[r2SCAN+rVV10] 1T-PtTe2, spin-restricted: calculated density = 9.97 g/cm3, cohesive energy Ec = 4.14 eV/atom, DOS at EF = 0.403 per eV per atom; vs experimental value: PtTe2 (moncheite, P-3m1): density 10.16 g/cm³
[r2SCAN+rVV10] Al2Te5 [C2/m, monoclinic]: calculated density = 5.05 g/cm3, ΔE vs. competing phases = -8 meV/atom, cohesive energy Ec = 3.24 eV/atom